We ran r2SCAN+rVV10 on GaEt3 adsorbed on fluorinated rutile TiO2(110), with 5.2 terminal F and 5.2 bridging F per nm² (coverage 0.87 per nm², reacted: split into GaC4H10 (on F) and C2H5 (on F), 1 Ga-C bond opened) (remark: a self-trapped state could be lower; the gap nearly closes, so it's sensitive to the cell and method; the surface is metastable, as it has a lower form) and found that its nonlocal dispersion term of the adsorption energy is -0.54 eV.